Simulation summary

compound  case  theory  remark  result
gaseous SnMeCl3  name: trichloro(methyl)tin  ωB97M-V without VV10//ωB97X-D3(BJ)  not checked against measurements  mean static electronic polarisability 13.8 Å³
rutile TiO2 with 2 Al for Ti and 1 O vacancy in 8 formula units  lowest arrangement found, (101) film strained 50% of the way to the lattice of MoO2, space group P1  r2SCAN+rVV10  not checked against measurements  total-energy difference (strained minus stress-free cell) 37.7 meV per formula unit; mean in-plane stress (positive for tension) 7.3 GPa; in-plane strain ε∥ applied via the basal lattice parameter (> 0 for tension) 3.47 %; in-plane strain εc imposed through lattice constant c (tensile > 0) -2.93 %